Be4KAs3 (P4/mmm) / r2SCAN / computed direct gap E_g^dir: 1.26 eV